First-principles data

* CuHfSe3Tl [Cmcm]: TM (remark: doubtful: it includes the strain energy of another functional's geometry) formation energy per atom -0.87 eV atom⁻¹
* CuNiTe [F-43m]: r²SCAN formation energy per atom -0.07 eV atom⁻¹